Calculated properties

| formula | space group | case | functional | net moment [μB/atom] | measured |
|---|---|---|---|---|---|
| tetragonal FePt₂Ga | I4/mmm, tetragonal | +2% uniaxial strain along [001] | OFR2 | 0.84 | - |
| tetragonal Fe₇Pd | I4/mmm, tetragonal | - | PBEsol+SOC | 2.35 | - |
| monoclinic HfMnAu₆ | C2/m, monoclinic | +1.2% uniaxial strain along [010] | hybrid DFT (HSE06) | 0.58 | - |
| tetragonal BaLaFe₄O₇ | I4̄, tetragonal | - | optB88-vdW | 1.31 | - |
| hexagonal Co₃Si | P6₃/mmc, hexagonal | - | DFT (r2SCAN) | 0.98 | - |
| trigonal Ti₃Cr₃CN₅ | P3m1, trigonal | - | AM05 | 0.54 | - |
| cubic BaNi₄InO₇ | F4̄3m, cubic | - | DFT (r2SCAN) | 0.69 | - |
| triclinic Pt₄PdFe₇ | P1̄, triclinic | - | DFT (r2SCAN) | 1.90 | - |
| monoclinic CoAu₂CuBi₂ | C2/m, monoclinic | - | DFT (LDA) | 0.00 | - |
| rhombohedral FeNi₂Au | R3̄m, rhombohedral | +1.5% biaxial strain in the (0001) plane, other dimensions held | DFT (r2SCAN) | 1.13 | - |
| tetragonal Mn₄Fe | I4/m, tetragonal | - | DFT (r2SCAN) | 1.43 | - |
| rhombohedral NpNi₂ | R3̄m, rhombohedral | - | DFT (LDA) | 0.00 | NpNi2 (Laves phase, Fd-3m): saturation moment per atom = 0.367 μB (polycrystal, 5 K, extrapolated to saturation) |